| Compound | Symmetry | Case | Theory | Result |
|---|---|---|---|---|
| CaGa2S2Se2 | Cccm | - | r2SCAN meta-GGA | hole effective mass (harmonic mean over directions) 0.688 m_0 |
| Na2 O3 Pd1 | C2/m | - | DFT (PBEsol) | Debye temperature from elastic constants 502.2 K |
| Lu1 Se2 | C2/m | - | PBEsol+D3(BJ) | computed band gap 1.37 eV |
| CaCu4In | F-43m | +1.5% uniaxial strain along [001] | DFT (PBEsol) | D(E) averaged from about 0.2 eV below to about 0.2 eV above EF 0.478 states/eV per atom; strain energy 1.087 meV per atom; σ_uniaxial (tensile > 0) 1.500 GPa |